[HSE06 ΔSCF on r2SCAN+rVV10 geometries] clean β-Si3N4(0001) slab, surface N atom (bonded to 3 Si, and to Ta of the adsorbate; level with the adsorbate-free surface's top heavy atom) beside intact adsorbed Ta(NtBu)(NEt2)3, coverage = 0.67/nm2 (remark: its lab check passed, but had no case like this; the surface is metastable, as it has a lower form): core-level N 1s binding energy (from the vacuum level of the adsorbate-free surface, calibrated to one measured line) = 403.45 eV, core-level N 1s binding-energy shift (relative to the substrate's own line) = 0.79 eV
[HSE06 ΔSCF on r2SCAN+rVV10 geometries] α-cristobalite SiO2 (101) with silanol number αOH = 4.9 nm⁻² (single silanols), N atom (in a molecule with no bond to the surface; bonded to H and 2 C; accepting an H bond from O, donating an H bond to O) of intact adsorbed HNEtMe, coverage = 0.61/nm2 (remark: its lab check passed, but had no case like this; at best metastable, as a reacted form is lower): core-level N 1s binding energy (from the vacuum level of the adsorbate-free surface, calibrated to one measured line) = 405.48 eV